{"compound": "the gas-phase reaction Ru(PhEt)(dmbd) → Ru(dmbd) + PhEt", "system": "PhEt: ethylbenzene, dmbd: 2,3-dimethylbutadiene", "method": "PBE0-D3(BJ)", "shortest Ru-C distance to the leaving ligand in the reactant [Å]": 2.193, "longest Ru-C distance to the leaving ligand in the reactant [Å]": 2.216, "total Wiberg-Mayer bond order to the leaving ligand": 1.84, "Bader charge on the leaving ligand in the reactant [e]": -0.19, "electronic dissociation energy to unrelaxed fragments [kJ/mol]": 340}
{"compound": "the gas-phase reaction Ru(PhEt)(C4H6) → Ru(C4H6) + PhEt", "system": "C4H6: butadiene, PhEt: ethylbenzene", "method": "PBE0-D3(BJ)", "shortest Ru-C distance to the leaving ligand in the reactant [Å]": 2.190, "longest Ru-C distance to the leaving ligand in the reactant [Å]": 2.229, "total Wiberg-Mayer bond order to the leaving ligand": 1.85, "Bader charge on the leaving ligand in the reactant [e]": -0.18, "electronic dissociation energy to unrelaxed fragments [kJ/mol]": 344}